Simulation summary

| Formula | Space group | Theory | Result |
|---|---|---|---|
| TiSi2-type titanium digermanide | - | r2SCAN meta-GGA | plasma energy (a) 5.1 eV; plasma energy (b) 5.0 eV; plasma energy (c) 4.9 eV |
| Zr5CSb3 | No. 193 | PBEsol + SOC | plasma energy 2.2 eV; root mean square Fermi speed 0.22 ×10⁶ m/s; coupling weighted logarithmic mean phonon energy 19 meV; coupling weighted root mean square phonon energy 26 meV; lambda times mean square phonon energy 420 meV²; phonon energy below which half of lambda lies 16 meV |
| Hf2ZrN | No. 65 | r2SCAN meta-GGA | plasma energy (a) 3.0 eV; plasma energy (b) 3.8 eV; plasma energy (c) 4.3 eV |
| HfGeS | P4/nmm | r2SCAN meta-GGA | plasma energy 3.1 eV; root mean square Fermi speed 0.69 ×10⁶ m/s; states of both spins at Fermi level 0.13 per eV per atom; electron phonon coupling lambda 0.17; transport electron phonon coupling 0.19; phonon energy below which half of the transport coupling lies 18 meV |
| YRhGe2 | No. 71 | r2SCAN meta-GGA | plasma energy (a) 4.8 eV; plasma energy (b) 1.9 eV; plasma energy (c) 2.2 eV |
| Sc2Ni3Si | No. 194 | r2SCAN meta-GGA | plasma energy (a) 2.4 eV; plasma energy (c) 4.2 eV |
| Fe3Co | No. 123 | GGA-PBEsol | plasma energy (carriers by spin, majority) 4.8 eV; states at Fermi level (carriers by spin, majority) 0.33 per eV per atom; electron phonon coupling lambda (carriers by spin, majority) 0.13; transport electron phonon coupling (carriers by spin, majority) 0.14; plasma energy (carriers by spin, minority) 2.5 eV; states at Fermi level (carriers by spin, minority) 0.37 per eV per atom |
| Hf2V3Ni | No. 166 | PBEsol + SOC | plasma energy 3.1 eV; root mean square Fermi speed 0.24 ×10⁶ m/s; coupling weighted logarithmic mean phonon energy 18 meV; coupling weighted root mean square phonon energy 21 meV; lambda times mean square phonon energy 250 meV²; phonon energy below which half of lambda lies 22 meV |